First-principles data

c-silicon, germanium–zinc defect pair (Ge_{Si}–Zn_{Si}), charge 0, spin 1, about Cs symmetry, nucleus: Si with 4 Si at 2.36 to 2.37 Å, 7.73 Å from the atom with the most spin, mean of 2 alike; PBEsol on HSE06 geometries (remark: the ground state is unsure; the isotropic part lacks core polarization); isotropic HFCC of ²⁹Si -5.02 MHz; anisotropic ²⁹Si hyperfine constant b (A∥ = a + 2b) -1.94 MHz
4H-silicon carbide, aluminum at the silicon position (Al_{Si}), 4H polytype, charge 0, spin 1/2, on the hexagonal site of Si, about C1 symmetry, nucleus: Si with 4 C at 1.85 to 1.90 Å, 1.85 Å from the atom with the most spin, mean of 2 alike; DD-PBE0 on HSE06 geometries (remark: the cell is far too small for this state; sensitive to the k-mesh; the isotropic part lacks core polarization); isotropic HFCC of ²⁹Si 9.16 MHz; anisotropic ²⁹Si hyperfine constant b (A∥ = a + 2b) -0.30 MHz